Simulation summary

r2SCAN ΔSCF on r2SCAN+rVV10 geometries gives a surface Zr atom (bonded to 6 O, and to O of the adsorbate; 1.7 Å below the adsorbate-free surface's top heavy atom) beside reacted acetic acid (split into C2H3O2 (on Zr) and H (on O)) on monoclinic ZrO2(-111) hydroxylated to 4.5 bridged OH groups/nm² (surface coverage 0.75 nm⁻²) (remark: its lab check passed, but had no case like this; its calibration, in a metal, may not carry over; other products may be lower; less sure for a transition metal in a compound) a core-level Zr 3d5/2 binding energy (from the vacuum level of the adsorbate-free surface, calibrated to one measured line) of 186.24 eV.